Calculated properties

[r2SCAN+rVV10 with HSE06 band edges] Fm-3m SrSe(100) on R-3m KLaO2(0001): band offset VBM(SrSe) − VBM(KLaO2) = -1.94 eV, band offset CBM(SrSe) − CBM(KLaO2) = -4.13 eV